formula  system  method  remark  result
IrAl(110) slab with one Zr atom substituted at the Ir site 4.4 Å below its Al/Ir-terminated surface  -  r2SCAN+rVV10 on rescaled rev-vdW-DF2 geometries  the same calculation in rev-vdW-DF2 missed its lab check on pure metals  E_sub (Zr replacing Ir, solid Zr and Ir as references) 2.49 eV
aqueous GeH(GeH3)2–H + H2O reaction (Ge–H cleavage, germanium cluster model)  extra explicit H2O: 4, medium: pure water, mechanism: direct with no adduct  ωB97M-V/C-PCM//B3LYP-D4  this method missed its lab check; the change with temperature is unreliable; ωB97M-V's barriers for Ge and SiGe are far above those from measured etch rates  lg(k/s⁻¹) per bond from Eyring theory in pure H2O at 80 °C -19.2; lg(k/s⁻¹) per bond from Eyring theory in pure H2O at 160 °C -15.1
amorphous InGaZnO4 of low density (5.53 g/cm³)  O atom (bonded to 1 In, 1 Ga and 1 Zn; to 1 In, 1 Ga and 2 Zn without the defect; 2.89 Å from the defect) at interstitial H (charge +1; as a hydroxyl; nearest metals Ga at 2.5 Å, In at 2.7 Å, In at 2.7 Å, In at 2.8 Å and Zn at 3.1 Å)  r²SCAN  not checked against measurements; a learned potential made the glass; without the cell's charged background, about 0.2 eV higher per unit of positive charge; with the core hole its sign may differ  initial-state O 1s core-level binding energy shift relative to the O average in the defect-free film 0.15 eV; O 1s BE shift (initial state only, same atom, defective minus pristine) 0.00 eV
amorphous phase of In-Ga-Zn-O with 2:1:2 cation stoichiometry  H atom (of a hydroxyl; nearest O at 0.991 and 1.72 Å; its O has Ga at 1.96 Å (which has 5 O), In at 2.25 Å (6 O), In at 2.43 Å (5 O)) at interstitial H (charge -1; as a hydroxyl; nearest metals Ga at 2.3 Å, In at 2.4 Å, In at 2.6 Å, Zn at 2.7 Å and In at 2.9 Å)  r²SCAN  such values missed their lab check, which had only other elements; a learned potential made the glass; metals trap two of the electrons, and in HSE06 such forms are almost never as stable as charge +1  quadrupolar coupling C_Q(²H) 0.211 MHz; EFG asymmetry parameter η 0.11
the gas-phase reaction BH2(NEtMe) → BH + HNEtMe  -  ωB97M(2)//PBE0-D3(BJ)  not checked against measurements  298 K reaction enthalpy 514.1 kJ mol⁻¹
the gas-phase dissociative ionization e⁻ + AlH2(OSiH3) → AlH2 + SiH3O⁺ (rearranged) + 2 e⁻  -  ωB97M-V//ωB97X-D3(BJ)  not checked against measurements  thermochemical threshold at 0 K 11.98 eV
the gas-phase dissociative ionization e⁻ + IrCl3(OH) → IrCl3⁺ + OH + 2 e⁻  -  r2SCAN-D4//ωB97X-D3(BJ)  not checked against measurements; a ground state's spin is unsure  thermochemical threshold at 0 K 12.02 eV
gaseous SiH3(OMe)  name: methoxysilane  CCSD(T)//ωB97X-D3(BJ)  not checked against measurements  vertical ionization energy 10.87 eV; AIE 10.29 eV